gas-phase reaction InMe2(OiPr) + H2O → InMe2(OH) + iPrOH by ωB97M-V//PBE0-D3(BJ) (remark: not checked against measurements) → ΔrH(298 K) 1.6 kJ mol⁻¹, Δ_rG (298 K, 1 bar) -6 kJ mol⁻¹, Δ_rG (500 K, 1 bar) -13 kJ mol⁻¹, Δ_rG (700 K, 1 bar) -21 kJ mol⁻¹
gas-phase reaction CuI → Cu + I by RPBE//PBE0-D3(BJ) (remark: not checked against measurements) → heat of reaction, ΔH, at 298 K 247.6 kJ mol⁻¹
vapor-phase ligand metathesis of TaF5 with Si2H6 giving TaHF4 and SiH3SiH2F by PBE0-D3(BJ)//ωB97X-D3(BJ) (remark: not checked against measurements) → reaction enthalpy ΔH_r (298 K) 57.4 kJ mol⁻¹
vapor-phase ligand metathesis of MoOCl3 with AlH(CH3)2 giving MoH(O)Cl2 and Al(CH3)2Cl by PBE0-D3(BJ)//ωB97X-D3(BJ) (remark: not checked against measurements) → reaction enthalpy ΔH_r (298 K) -82.4 kJ mol⁻¹
the gas-phase reaction SbH2Ph → SbH + C6H6 by r²SCAN-D4//PBE0-D3(BJ) (remark: not checked against measurements) → ΔrH(298 K) 60.8 kJ mol⁻¹
the gas-phase reaction Pd(Me-amd)2 + H2O → Pd(OH)(Me-amd) + HMe-amd, Me-amd: N,N'-dimethylacetamidinato by r²SCAN-D4//PBE0-D3(BJ) (remark: not checked against measurements) → ΔrH(298 K) 129.5 kJ mol⁻¹
gas-phase reaction Zn(C2H5)F → ZnHF + C2H4 by r²SCAN-D4//PBE0-D3(BJ) (remark: not checked against measurements) → heat of reaction, ΔH, at 298 K 112.2 kJ mol⁻¹
gas-phase reaction Cu(iPr-amd) → CuH + CH3CH(CH3)NC(CH3)NC(CH3)CH3, iPr-amd: N,N'-diisopropylacetamidinate by RPBE//PBE0-D3(BJ) (remark: not checked against measurements) → heat of reaction, ΔH, at 298 K 71.9 kJ mol⁻¹